cubic niobium carbide, [110], [001] shear strain component = +3.38% by WC (remark: doubtful: the differences between the cells may be largely numerical noise or rounding) -> density of states within about 0.2 eV of the Fermi level 0.362 states/eV per atom, mean Fermi velocity 8.035 10⁵ m/s
AuHgGa2 (Cmcm) by HSE06 -> density of states within about 0.2 eV of the Fermi level 0.304 states/eV per atom